isolated TiO2(100) slab of 8 cation layers cleaved from bulk anatase (I41/amd), 2×1 slab model with a 72 Å² cross section, 2 NH3 added to each of its two faces | r2SCAN+rVV10 (remark: not checked against measurements) | avg. bond length (cation layer no. 1 from the surface, top/bottom avg.): 1.917 Å | avg. bond length (cation layer no. 2 from the surface, top/bottom avg.): 1.952 Å | avg. bond length (cation layer no. 3 from the surface, top/bottom avg.): 1.940 Å | avg. bond length (cation layer no. 4 from the surface, top/bottom avg.): 1.946 Å
free-standing (111) slab of polar orthorhombic (Pca21) Hf0.5Zr0.5O2 with 5 cation layers, P ∥ c, alternating Hf/Zr planes, ε_biaxial = -1.5%, clean | r2SCAN+rVV10 (remark: not checked against measurements) | ⟨d_bond⟩ in cation layer 1 from the P+ face: 2.109 Å | ⟨d_bond⟩ in cation layer 2 from the P+ face: 2.120 Å | ⟨d_bond⟩ in cation layer 3 from the P+ face: 2.121 Å | ⟨d_bond⟩ in cation layer 4 from the P+ face: 2.122 Å | ⟨d_bond⟩ in cation layer 5 from the P+ face: 2.105 Å